* Si, manganese on a lattice site, charge-state-specific ground-state geometry: HSE (remark: a charge isn't stable at this strain) E<sub>f</sub>(ε) − E<sub>f</sub>(0) for charge state q = -2 with E<sub>F</sub> at the VBM, biaxial strain ε = -2% in the (001) plane, most favorable orientation -112 meV, E<sub>f</sub>(ε) − E<sub>f</sub>(0) for charge state q = -2 with E<sub>F</sub> at the VBM, biaxial strain ε = +2% in the (001) plane, most favorable orientation -469 meV